Calculated properties

[RPBE] O diffusion along the Σ13 (510)[001] symmetric tilt grain boundary in bcc Mo (remark: the same calculation in r2SCAN missed its lab check; the saddle lies below the minimum in this method, so it's no true barrier): activation energy difference relative to bulk diffusion, along the easiest direction = 0.68 eV, lowest grain-boundary diffusion activation energy relative to bulk, including the segregation energy = -1.84 eV
[RPBE] Rh self-diffusion along the coincidence interface of Rh(111) with O-terminated α-quartz SiO2(0001), periodic interface cell with 13:4 surface cells, 13.9° between the lattices, SiO2 strain -1.5% × -1.5% (remark: the same calculation in r2SCAN missed its lab check; an idealized interface; metastable, as the host can rebuild around the defect): activation energy difference relative to bulk diffusion, along the easiest direction = -1.70 eV
[r²SCAN] Cu self-diffusion along the Σ9 (111)/(-1-15)[1-10] asymmetric tilt grain boundary in fcc Cu (remark: this method missed its lab check; may depend on the cell's width): activation energy difference relative to bulk diffusion, along the easiest direction = -0.93 eV
[GGA-PBEsol] Ag diffusion along the Σ7 (321)[-111] symmetric tilt grain boundary in fcc Au (remark: the same calculation in r2SCAN missed its lab check; may depend on the cell's width): activation energy difference relative to bulk diffusion, along the easiest direction = -0.37 eV, lowest grain-boundary diffusion activation energy relative to bulk, including the segregation energy = -0.37 eV